Computed values

- CoNiV2Sb4 (P-31m, No. 162): DFT-r2SCAN volume per atom 18.2 Å³/atom
- MgCdSe2 (P-4m2): DFT-HSE06 calculated E_g^dir 2.378 eV, shear modulus (VRH average) 16.96 GPa, isotropic Young's modulus in the Voigt–Reuss–Hill (VRH) scheme 45.71 GPa, elastic stiffness constant C11 78.16 GPa, elastic stiffness constant C12 29.58 GPa, elastic stiffness constant C13 43.65 GPa